{"formula": "(11-20) GaAlInP3 surface", "sg": "#156", "case": "5.9 Å thick film", "xc": "SevenNet-l3i5 (machine-learned potential)", "surface energy [J/m²]": 0.71}